Calculations on Sc₂YAlN₄ (P4mm) with PET-OMat-S (machine-learned potential) yield a formation energy per atom of -1.56 eV atom⁻¹.
Calculations on Y₂SiMoO₈ (I4̄) with DFT-HSE06 yield a formation energy per atom of -3.06 eV atom⁻¹.
With DFT (LDA), we obtain for Ti2NbHfSi4 (Pmmm) (on the lattice of Ti2NbVSi4) a calculated band gap Eg of 0.00 eV.
With DFT-r2SCAN, we obtain for LaScP₂ (R3̄m) (cell parameters taken from LaYP₂) a density of states within about 0.2 eV of the Fermi energy of 0.060 states/eV per atom.
Calculations on HfW3C2N2 (R-3m) with DFT-r2SCAN (remark: without LO-TO splitting) yield a maximum zone-center phonon frequency (no LO-TO splitting) of 647 cm⁻¹.
With DFT-PBEsol, we obtain for ordered In₀.₅Ga₀.₅P₀.₇₅Sb₀.₂₅ (Cm) (biaxially strained by +3% in the (010) plane, cell otherwise fixed) a calculated band gap Eg of 0.00 eV.
With HISS, we obtain for MnFeRhGe (F4̄3m) (remark: doubtful: the run may have ended in a false, metastable or unconverged electronic or spin state) a net magnetization of 1.67 μB/atom.
With DFT-r2SCAN, we obtain for SnGeCSi₅ (P222) (uniaxial strain ∥ [001]: -1.5%) a distance from Si to its farthest first-shell neighbor of 2.365 Å and an average transverse strain of 0.437 %.